Calculated properties

ordered Ga₀.₅Al₀.₅Sb [C2/m], +2% (001) biaxial strain by DFT-r2SCAN (remark: doubtful) -> elastic strain energy 7.292 meV atom⁻¹
Ta₂ScYO₈ [P2], -0.8% [010] uniaxial strain by DFT-PBEsol -> elastic strain energy 0.307 meV atom⁻¹, uniaxial stress σ (positive in tension) -0.711 GPa
wurtzite magnesium telluride [P6₃mc], -2.4% (0001) biaxial strain by DFT-PBE -> elastic strain energy 7.700 meV atom⁻¹, ⟨σ_∥⟩ (tension positive) -1.516 GPa
ordered Ge₀.₂Si₀.₈ [R3m], +3% [0001] uniaxial strain by Tersoff (force field) -> elastic strain energy 9.309 meV atom⁻¹, uniaxial stress σ (positive in tension) 4.828 GPa
Hg₄S₂TeSe [P-4m2], +3.6% (110) biaxial strain by CHGNet 0.3.0 (machine-learned potential) -> elastic strain energy 3.735 meV atom⁻¹, ⟨σ_∥⟩ (tension positive) 0.573 GPa
hafnium dioxide (HfO₂) [P4₂/nmc], sheared by +4.5% between the [100] and [001] axes by SCAN -> elastic strain energy 0.610 meV atom⁻¹, shear stress σ_s 0.830 GPa
Ni₂Pt₂GeSi₃ [Pm], +0.8% (001) biaxial strain by PET-OMat-S (machine-learned potential) -> elastic strain energy 1.288 meV atom⁻¹, ⟨σ_∥⟩ (tension positive) 1.815 GPa
ordered Pt₂Ge₀.₂₅Si₀.₇₅ [P2/m], +1% (001) biaxial strain by DFT (LDA) (remark: doubtful: it includes the strain energy of another functional's geometry) -> elastic strain energy 6.007 meV atom⁻¹
ordered Ge₀.₇₅Si₀.₂₅ [P3m1], +2.4% [11-20] uniaxial strain by GFN1-xTB (tight binding) -> elastic strain energy 3.702 meV atom⁻¹, uniaxial stress σ (positive in tension) 2.079 GPa
BiSbSe₂Te [C2/m], ε = -3% along [001], all other strain components zero by PBE+D3(BJ) -> elastic strain energy 7.276 meV atom⁻¹, uniaxial stress σ (positive in tension) -2.742 GPa
Zn₂NBr, ultrathin sheet, biaxial in-plane strain ε = -1% by PET-OMat-S (machine-learned potential) -> elastic strain energy 2.070 meV atom⁻¹, average in-plane stress σ_2D (+ tensile, − compressive) -1.258 N/m
α-lithium metaaluminate [R-3m], +1% (0001) biaxial strain by PBE+D3(BJ) -> elastic strain energy 2.405 meV atom⁻¹, ⟨σ_∥⟩ (tension positive) 4.779 GPa